monoclinic silver nickel oxide Ag₂NiO₂ [C2/m] by r²SCAN+rVV10 (remark: the magnetic order is undecided) → site magnetic moment (max.) 0.89 μB, magnetization 0.00 T, Fermi-level spin polarization magnitude 0.00 %, energetic preference for ferromagnetism over the lowest-lying alternative ordering -1 meV per magnetic atom